crystal & space group & theory & remark & energy relative to the composition-weighted average of SrO and BaO in their Fm$\bar{3}$m forms [meV per atom] \\
\hline
ordered Ba$_{0.75}$Sr$_{0.25}$O & #221 & PBEsol & doubtful: the cell and its end members may not have kept one structure & 29.89 \\